| compound | space group | theory | result |
|---|---|---|---|
| AlTe2 | C2/m | optB88-vdW | calculated band gap 0.00 eV |
| CsGa2Te2Zr2 | #139 | r2SCAN+rVV10 | net magnetic moment μ 0.00 μB/atom |